DFT results

Task: estimate the DFT (PBEsol) result for the (0001) surface of Ru2Ir [P-3m1] (19.7 Å film).
Answer: mean NN distance 2.638 Å, distance between the top and bottom atomic planes of the slab 17.43 Å and minimum atomic pair distance r<sub>min</sub> 2.633 Å